Simulation summary

crystal, symmetry, functional, remark, energy of mixing from MgZn3S2Te2 and MgZn3S2Se2 in the Pm structure [meV/atom]
MgZn3S2TeSe, Pm, HSE, doubtful: it includes the strain energy of another functional's geometry, -9.739